First-principles data

pristine monoclinic HfO2(001), surface Hf atom (bonded to 6 O; 0.8 Å below the adsorbate-free surface's top heavy atom) beside reacted HF (split into F (on Hf) and H (on O)), coverage = 0.95/nm2
functional: r2SCAN on r2SCAN+rVV10 geometries
remark: the surface is metastable, as it has a lower form; other products may be lower
ground-state partial charge on Hf from Bader analysis: 2.65 e
final-state Bader charge of Hf, including the core-hole charge: 2.79 e

hydroxylated wurtzite ZnO(0001), with 5.6 bridging OH per nm², surface O atom (bonded to H and 2 Zn; accepting an H bond from O; 0.2 Å above the adsorbate-free surface's top heavy atom) beside the adsorbed product of the step O-H* + GaEt3 → O-GaEt2* + C2H6, coverage 0.92 per nm²
functional: r2SCAN on r2SCAN+rVV10 geometries
remark: the slab has an unscreened polarization field; the product may have lower forms
ground-state partial charge on O from Bader analysis: -1.27 e
final-state Bader charge of O, including the core-hole charge: -0.80 e

amorphous SiO2 slab bearing 4.1 OH per square nanometer of surface, band of the O-H stretch of OH bonded to Si (one mode per cell) at the reacting site after the step O-H* + O-MoCl4* → (O)2MoCl3* + HCl (earlier: MoCl5 binds at O-H and loses Cl as HCl), 1.5 nm² surface cell
functional: DFT-PBEsol
remark: one small patch, and a learned potential made the glass; the product may have lower forms
average length of the bonds undergoing the stretching vibration: 0.970 angstrom

coherent, periodic multilayer of rock-salt-type SrO and BaO with layers parallel to (110), 2 and 2 cation planes in turn, stress-free, space group Pmmn, pseudocubic axes a ≤ b
functional: DFT (LDA)
remark: not checked against measurements
length of lattice vector a: 5.254 angstrom
lattice constant b: 5.254 angstrom
unit cell parameter c: 5.255 angstrom
V/f.u.: 36.26 Å³
max(abs(α − 90°), abs(β − 90°), abs(γ − 90°)): 0.8 degrees

amorphous indium gallium zinc oxide with an atomic ratio of In:Ga:Zn = 3:1:1, Ga atom (bonded to 5 O; 3.61 Å from the defect) at an O vacancy holding one H (charge +1; as H on metal; the missing O was bonded to 3 In; nearest metals In at 2.1 Å, In at 2.1 Å, In at 2.1 Å, Ga at 3.5 Å and In at 3.8 Å)
functional: DFT (r2SCAN)
remark: not checked against measurements; a learned potential made the glass; without the cell's charged background, about 0.2 eV higher per unit of positive charge; with the core hole its sign may differ
initial-state contribution to the Ga 1s binding energy shift from the average over Ga atoms in the defect-free film: 0.21 eV
initial-state ΔBE(Ga 1s) vs. the same atom without the defect: -0.03 eV

[Ru(NH2OH)2(H2O)4]²⁺ complex in water, octahedral, singlet, ligand bound by 2 amine N, protonated at O on N ×2; ligand, in any protonation state: hydroxylamine
functional: B3LYP-D4/C-PCM with no outer waters
bond distance d(O–H) for the H with the most positive atomic charge: 0.973 angstrom
zero-point vibrational energy (ZPVE): 496.3 kJ mol⁻¹
CN_Ru: 6

free-standing fluorite (Fm-3m) CeO2(100) slab with 6 cation layers, H2O adsorbed on both faces, 4 per 29 Å² on each
functional: one-shot HSE06 on r2SCAN+rVV10 orbitals and geometries
remark: not checked against measurements; some molecules are loosely bound and turn easily; sensitive to the arrangement of H; the k-mesh can miss a band edge
ionization energy averaged over both surfaces: 7.89 eV

wurtzite AlN with 4.17% Li and 8.33% Si on the cation sublattice, relaxed lattice parameters and positions (zero stress), one Al42Si4Li2N48 SQS, no configurational averaging
functional: r2SCAN+rVV10
effective coordination number around Al: 3.9
d_mean(Al), bond length: 1.884 angstrom
effective coordination number around Si: 4.0
d_mean(Si), bond length: 1.770 angstrom
effective coordination number around Li: 3.8
d_mean(Li), bond length: 1.997 angstrom

gas-phase dissociation Si(NHtBu)⁻ → Si + NHtBu⁻
functional: ωB97M-V//ωB97X-D3(BJ)
remark: not checked against measurements; a ground state's spin is unsure; the ion is at best metastable
energy of dissociation at 0 K: 3.46 eV

dissociative electron attachment to gas-phase GeH(NH2)2 yielding H⁻ and Ge(NH2)2
functional: B2GP-PLYP-D3(BJ)//ωB97X-D3(BJ)
remark: not checked against measurements
thermochemical threshold at 0 K: 0.60 eV

amorphous indium gallium zinc oxide with an atomic ratio of In:Ga:Zn = 2:2:1, O atom (neighbours Ga at 1.82 Å (which has 4 O), Ga at 1.97 Å (4 O), In at 2.13 Å (6 O), Zn at 2.30 Å (5 O)), defect-free, melt-quenched sample 4, broadened by 1 eV, energy scale aligned to the experimental peak of ZnO
functional: LAK with a full core hole on r2SCAN geometries
remark: not checked against measurements; a learned potential made the glass
peak absorption cross section at the oxygen K edge (1st peak out of 4): 1.09 Mb
oxygen K-edge photoabsorption cross section at peak 2 of 4: 0.79 Mb
O K-edge XAS peak height (absolute cross section, 3rd of 4 peaks): 0.45 Mb
maximum cross-section of the 4th of 4 peaks in the O K-edge absorption spectrum: 0.44 Mb

the CsCl-type IrAl(110) / about 10 Å of melt-quenched TaN / CsCl-type IrAl(110) junction, the lowest in energy of 3 small samples, listed from the bottom up, close-packed rows parallel
functional: LAK + Landauer transport
remark: the same calculation in r2SCAN missed its lab check on sharp joins of pure metals; a learned potential made the glass
AR: 20.8 fΩ m²
mean electron reflectance: 85.4 %
G/A (Landauer): 0.04100 ×10¹⁵ S/m²

hydroxylated α-Al2O3(0001) slab bearing 15.3 bridging OH per square nanometer of surface, band of the O-Si stretch of SiH2 bonded to Cl and O (one mode per cell) at the reacting site after the step O-H* + SiH2Cl2 → O-SiH2Cl* + HCl, 1.4 nm² surface cell
functional: DFT-PBEsol
remark: such values missed their lab check in r2SCAN+rVV10; the product may have lower forms
vibrational frequency in the harmonic approximation: 938 cm^-1

gas-phase reaction Si(NMe2)3(NEtMe) → Si(NHMe)(NMe2)3 + C2H4
functional: ωB97M(2)//PBE0-D3(BJ)
remark: not checked against measurements
single-step barrier height in enthalpy at 298 K: 283.3 kJ mol⁻¹

beta-Si3N4, point defect H_{N}, 1 × 10²⁰ cm⁻³ neutral defects at N sites (Wyckoff 2c, threefold axis), with H relaxing away from the lattice site
functional: r2SCAN + T-matrix and Boltzmann transport
remark: this method missed its lab check; this method makes the pure crystal's conductivity far too high; rough, as an atom is too loosely held to be harmonic
average phonon-defect scattering rate at 2 THz due to the mass difference only: 0.026 ns⁻¹
average phonon-defect scattering rate at 3 THz due to the mass difference only: 0.17 ns⁻¹
average phonon-defect scattering rate at 4 THz due to the mass difference only: 0.33 ns⁻¹
average phonon-defect scattering rate at 6 THz due to the mass difference only: 2.1 ns⁻¹
average phonon-defect scattering rate at 8 THz due to the mass difference only: 9.1 ns⁻¹
average phonon-defect scattering rate at 12 THz due to the mass difference only: 16 ns⁻¹

h-BN (monolayer, free-standing), defect: Mo_B
functional: r2SCAN+rVV10 with spin–orbit coupling
remark: the electrons may not be bound; the conduction band edge is a weakly bound state; such values missed their lab check
(0/−1) thermodynamic transition level below the conduction band edge: 0.61 eV

gaseous Al(SH), name: (sulfanyl)aluminium
functional: ωB97X-D3(BJ)
Hirshfeld charge of the aluminum atom: 0.21 e
Hirshfeld (stockholder) charge of the sulphanyl (SH) ligand: -0.22 e

the reaction AlH(CH3)2* → AlH(CH3)* + CH3* on Al-terminated θ-CuAl2(001) precovered with 2.2 acac per nm², 1.83 nm² cell, acac: acetylacetonate
functional: optB88-vdW//rev-vdW-DF2
remark: the same calculation in rev-vdW-DF2 missed its lab check on clean surfaces' barriers; the layer has a lower arrangement that the search missed; the surface itself rearranges; counts from the reactant's rearranged layer; the clean surface's cell may differ in width
ETS(covered) − ETS(clean), both relative to the gas phase: -0.10 eV

reaction CH2CH(CH)O* + O* → CH2CH(C)O* + OH* on the Mo(111) surface
functional: harmonic transition-state theory on optB88-vdW//rev-vdW-DF2
remark: the same calculation in rev-vdW-DF2 missed its lab check on barriers
log10 of the site-normalized forward rate constant in s⁻¹ at unit coverages, 200 °C: 1.7
log10 of the site-normalized forward rate constant in s⁻¹ at unit coverages, 300 °C: 3.7
log10 of the site-normalized forward rate constant in s⁻¹ at unit coverages, 400 °C: 5.1
300 °C reverse rate constant per site at unit coverages, log10(k/s⁻¹): 3.1

capacitor stack at 0 V (film: wurtzite AlN (0001), both electrodes: N-terminated WN (0001)), 8-cation-layer film, WN electrodes (NiAs structure) strained to the film's lattice, monodomain, sharp interfaces
functional: PBEsol with a finer k-mesh on r2SCAN+rVV10 geometries
remark: the same calculation in r2SCAN+rVV10 missed its lab check; an electrode reconstructed; sensitive to spin; includes any change in the interface's bonding
n-type SBH difference between polarization states (away from minus toward the electrode): -0.08 eV

Cl-atom loss on electron ionization of gaseous IrCl2Br2 (products: IrClBr2⁺ + Cl + 2 e⁻)
functional: PBE0-D3(BJ)//ωB97X-D3(BJ)
remark: not checked against measurements; a ground state's spin is unsure
thermochemical threshold at 0 K: 11.46 eV

Si(100)-(2×1), with one F on each dimer atom, etch step (*Si)2(*SiF)SiF + ClF(g) → (*Si)(*SiF)SiF2 + *SiCl (ClF breaking the Si-Si back bond), 1.18 nm² cell
functional: RPBE//r2SCAN+rVV10
remark: not checked against measurements
pre-reaction adsorption energy (negative = favorable): 0.18 eV
energy of the product state with respect to the non-interacting reactants: -2.87 eV

an N dangling bond (backed by two Si and one Ga) near the interface of Si3N4 on the polar faces of Al0.25Ga0.75N, 1.4 Å into the amorphous Si3N4 from interface 1, the metal face, (0001), of Al0.25Ga0.75N against Si3N4
functional: hybrid DFT (HSE06)
remark: one site in one model; the glass itself may hold the carrier; this method missed its lab check
thermodynamic charge-state transition energy (0/-1) from the valence band top of Al0.25Ga0.75N: 0.78 eV
energy from the 0/-1 defect transition level up to the Al0.25Ga0.75N CBM: 2.94 eV
thermodynamic charge-state transition energy (0/-1) measured from the valence band top of amorphous Si3N4: 0.10 eV
trap level (0/-1) below EC of a-Si3N4: 4.34 eV

one Cl atom replacing one O atom in a-InGaZnO4 at a reduced density of 5.24 g/cm³, charge -1, as a chloride ion, with two electrons trapped near it, with Cl bonded to Zn at 2.33 Å, In at 2.73 Å
functional: DFT (r2SCAN)
remark: a learned potential made the glass; in a larger cell the conduction band may take its electrons; the ion has left its site, so it's more like an interstitial near a neutral vacancy
highest harmonic wavenumber of the defect with the host atoms frozen: 255 cm^-1
AIM charge q(Cl) of that atom: -0.70 e

gaseous SnH3(CF3)⁺, doublet, cation of: trihydrido(trifluoromethyl)tin
functional: ωB97X-D3(BJ)
Hirshfeld charge of the tin atom: 0.69 e
net charge on each H atom from Hirshfeld population analysis: 0.00 e
Hirshfeld charge of the trifluoromethyl group: 0.32 e
net Hirshfeld spin population at the Sn site: 0.20
Hirshfeld spin density on each hydrogen atom: 0.01
CF3 Hirshfeld spin population: 0.76

TS for gas-phase protolytic ligand exchange between TiCl4 and (CH3)3CNH2 forming Ti((CH3)3CNH)Cl3 with release of HCl, singlet-state reaction
functional: ωB97X-D3(BJ)
H-Cl distance (forming bond): 1.45 angstrom
Mayer bond order of the developing hydrogen–chlorine bond: 0.67

AlCl* → Al* + Cl* on Rh(211)
functional: harmonic transition-state theory on optB88-vdW//rev-vdW-DF2
remark: the same calculation in rev-vdW-DF2 missed its lab check on barriers
log10 of the forward rate coefficient in s⁻¹ at 200 °C: 7.5
log10 of the forward rate coefficient in s⁻¹ at 300 °C: 8.3
log10 of the forward rate coefficient in s⁻¹ at 400 °C: 8.9
300 °C reverse rate constant per site at unit coverages, log10(k/s⁻¹): 8.6
log10 of the reactive sticking coefficient at 300 °C: 0.0

clean Si0.75Ge0.25(001)-2×1, band of the Si-H stretch of SiH bonded to Ge and two Si (one mode per cell) at the reacting site after the step SiH4(g) → SiH3* + H* (at the two atoms of one dimer (bare Si and bare Si)), 2.4 nm² surface cell
functional: rev-vdW-DF2
remark: the product may have lower forms
vibrational frequency in the harmonic approximation: 2074 cm^-1

a free-standing (110) film of 3 cation layers cut from rock salt (Fm-3m) AlN, bare
functional: PBEsol on r2SCAN+rVV10 geometries
remark: not checked against measurements; unsure, as the film's gap is nearly or fully closed in r2SCAN+rVV10
surface energy γ (mean of both faces): 3.73 J/m^2
energy referenced to the bulk hexagonal wurtzite (P63mc) crystal: 1990.0 meV per cation
unsigned vacuum potential jump ΔV_vac between opposite faces: 0.00 eV

gas-phase reaction Sn(OMe)4 + NH3 → Sn(NH2)(OMe)3 + MeOH
functional: transition-state theory on ωB97M-V//PBE0-D3(BJ)
remark: not checked against measurements; the saddle lies below the separated products; the reactants first form a complex; the barrier from the reactants' complex may be much higher
log10 of the pseudo-first-order rate constant in s⁻¹ at 100 Pa of co-reactant and 200 °C: 1.6
log10 of the pseudo-first-order rate constant in s⁻¹ at 100 Pa of co-reactant and 300 °C: 1.7
log10 of the pseudo-first-order rate constant in s⁻¹ at 100 Pa of co-reactant and 400 °C: 1.9

amorphous In-Ga-Zn oxide (In:Ga:Zn = 4:2:3), O atom (bonded to 2 In and 2 Zn at 1.98 to 2.23 Å), defect-free, quenched sample 5
functional: r2SCAN with semicore states
remark: such values missed their lab check; a learned potential made the glass; the sign means little, as η is near 1
¹⁷O quadrupole coupling constant (C_Q): -2.13 MHz

α-MoSi2 [I4/mmm]
functional: r2SCAN (VASP)
remark: not checked against measurements
Sharvin conductance per unit area through the (001) plane: 0.119 ×10¹⁵ S/m²
Sharvin conductance per unit area through the (100) plane: 0.108 ×10¹⁵ S/m²
Sharvin conductance per unit area through the (110) plane: 0.112 ×10¹⁵ S/m²
Sharvin conductance per unit area through the (101) plane: 0.125 ×10¹⁵ S/m²
Sharvin conductance per unit area through the (111) plane: 0.120 ×10¹⁵ S/m²
ballistic conductance per area, mean over all planes: 0.126 ×10¹⁵ S/m²